Computed values

## Cu4SiGeTe6 (Cm), -2.4% biaxial strain parallel to (100)
hybrid DFT (HSE06) results
computed bandgap: 0.00 eV

## C7H4Cl2O (P2_1)
HISS results
computed bandgap: 4.20 eV

## AlGa2PAs2 (P3m1)
hybrid DFT (HSE06) results
computed bandgap: 1.94 eV

## La5As4Sb (I4/mmm), biaxially strained by +1.5% in the (001) plane, cell otherwise fixed
DFT-PBEsol results
computed bandgap: 0.00 eV

## Bi2Ga5AsSb2 (I-4m2)
DFT (LDA) results
computed bandgap: 0.00 eV

## WVSi2C4 (P3m1)
hybrid DFT (HSE06) results
computed bandgap: 0.00 eV

## Al8Pt2Rh3Ir3 (Fmm2), Fmm2-ordered, unlike-pair fraction 43%
DFT (r2SCAN) results
computed bandgap: 0.00 eV

## C2I4O2Pt2 (C2/c), at a pressure of 4 GPa
evGW@r²SCAN results
computed bandgap: 2.96 eV

## 1T-Sc2CCl2 (P-3m1)
HSE06+D3(BJ) results
computed bandgap: 1.61 eV

## ReRb2CsO4 (I-4), -2.4% [110] uniaxial strain
DFT (r2SCAN) results
computed bandgap: 2.37 eV

## Pb5SrTe6 (C2/m)
hybrid DFT (HSE06) results
computed bandgap: 1.55 eV

## WC-type NbN (P-6m2), at 1.5 GPa
vdW-DF2 results
computed bandgap: 0.00 eV
measured: NbN (δ, cubic, Fm-3m) at ambient pressure: band gap 0 eV (a metal, no gap)